First-principles data

formula	system	functional	computed minimum direct energy gap [eV]
AlN (aluminum nitride)	slab model of the (0001) surface, thickness ≈ 15 Å, In substituted for the outermost Al	r2SCAN+D3(BJ)	0.548